{"compound": "Ag2HgSiSe4", "space_group": "I-42m", "method": "HSE06", "calculated least direct gap [eV]": 0.99, "calculated band gap with spin-orbit coupling [eV]": 0.89, "density [g/cm³]": 6.07, "energy above competing phases [meV/atom]": 5}
{"compound": "HfZr4C4", "space_group": "C2/m", "method": "r2SCAN, from the optical spectrum", "plasma energy of the free electrons [eV]": 3.42}
{"compound": "Ba2Zr7O16", "space_group": "R-3", "method": "r2SCAN+rVV10", "magnetic moment [μB per atom]": 0.0}
{"compound": "Mn3SnN antiperovskite", "method": "r²SCAN", "volume [Å³ per atom]": 14}